In experiments on SnPbS2 (teallite, Pnma), the density is 6.36 g/cm³ (measured on mineral). Calculations on SnPbS2 (Imma) with DFT-PBEsol yield a density of 6.561 g/cm³, a mean distance to the nearest neighbour of 2.894 Å, a lattice constant a of 8.232 Å, a lattice constant b of 11.65 Å and a lattice constant c of 8.237 Å.
As measured, unstrained SrTiO3 (Pm-3m) has an electronic permittivity of 6.2 (square of refractive index) and a refractive index of 2.4028 (at 600 nm). As measured, unstrained SrTiO3 (phase not stated) has a size of the birefringence of 0.0024 (single crystal, fully 18O-substituted, approximate low-temperature maximum, under 1.40 kV/cm along [110], rotating analyzer). Calculations on tausonite (SrTiO3) (-0.75% biaxial strain in the (001) plane) with DFT-PBEsol yield a lowest optical phonon at the zone centre (negative if imaginary) of -103.7 cm⁻¹, a mean electronic relative permittivity of 6.339, a long-wavelength refractive index (mean over directions) of 2.518 and a birefringence (extraordinary less ordinary index) of -0.014.